Simulation summary

With rSCAN, we obtain for monoclinic Na₂H₂SSe in Pm (remark: doubtful) a hole effective mass (harmonic mean over directions) of 0.785 m0.
With DFT (PBEsol), we obtain for tetragonal ordered Zn₀.₅Hg₀.₅PbS₂ in P4̄2m a hole effective mass (harmonic mean over directions) of 0.635 m0.
Calculations on trigonal Mg₂CdZn₃Te₆ in P3m1 with DFT (r2SCAN) yield a hole effective mass (harmonic mean over directions) of 0.362 m0.
Calculations on trigonal CaMgS₂O₈ in P3̄m1 with DFT (r2SCAN) (remark: doubtful) yield a hole effective mass (harmonic mean over directions) of 2.602 m0.
With BEEF-vdW, we obtain for trigonal CsLaSe₂O₈ in P3̄m1 (remark: doubtful) a hole effective mass (harmonic mean over directions) of 3.340 m0.
With DFT (PBEsol), we obtain for orthorhombic ordered In₀.₅Al₀.₅P₀.₇₅Sb₀.₂₅ in Amm2 a hole effective mass (harmonic mean over directions) of 0.186 m0, a G_VRH of 32.94 GPa, a polycrystalline Young's modulus (Hill) of 84.85 GPa, a Poisson's ratio (Hill) of 0.288 and a Vickers hardness H_V from an empirical formula of 4.975 GPa.
Calculations on LaLu3Te4F4 in Imm2 with DFT (r2SCAN) yield a hole effective mass (harmonic mean over directions) of 0.438 m0.
Calculations on monoclinic Ba₂Ag₂S₂Se in C2/m with DFT (r2SCAN) yield a hole effective mass (harmonic mean over directions) of 0.867 m0.
Calculations on orthorhombic ordered YSc₀.₅In₀.₅N₂ in Cmmm with SCAN yield a hole effective mass (harmonic mean over directions) of 0.416 m0.
With DFT (r2SCAN), we obtain for rhombohedral K₂RbYI₆ in R3 (remark: doubtful) a hole effective mass (harmonic mean over directions) of 1.361 m0.
With r²SCAN+SOC, we obtain for GaAl4N2P3 in I-4m2 (remark: doubtful: the gap is so narrow that the bands may be inverted) a hole effective mass (harmonic mean over directions) of 0.335 m0.
Calculations on tetragonal MgTl₂Se₄ in P4̄2m with MS2 yield a hole effective mass (harmonic mean over directions) of 0.252 m0.
Calculations on monoclinic AgInZrSe₃ in P2₁/m with AM05 yield a hole effective mass (harmonic mean over directions) of 0.393 m0.
Calculations on BeMg3S2Te2 in R3m with SCAN yield a hole effective mass (harmonic mean over directions) of 0.473 m0.
Calculations on trigonal SrCd₂H₆ in P3̄1m with DFT (r2SCAN) yield a hole effective mass (harmonic mean over directions) of 0.487 m0 and a largest normal-mode wavenumber at the simulation cell's Brillouin-zone center of 1299 cm-1.
Calculations on monoclinic ordered Mg₀.₂₅Zn₀.₇₅S₀.₅Te₀.₅ in Pm with DFT (r2SCAN) yield a hole effective mass (harmonic mean over directions) of 0.378 m0.